DFT results

| Formula | System | Functional | Remark | Ionisation energy (from the bulk band edge, mean of both faces) [eV] |
|---|---|---|---|---|
| a free-standing (100) film of 6 cation layers cut from antipolar orthorhombic (Pbca) Hf0.5Zr0.5O2 | indexed on a 10.0 × 5.2 × 5.1 Å cell, Hf and Zr in alternate planes, with 2 × (O added as a peroxide) on each face per 27 Å² cell | r2SCAN+rVV10 | the same calculation in HSE06 missed its lab check; the k-mesh can miss a band edge | 9.57 |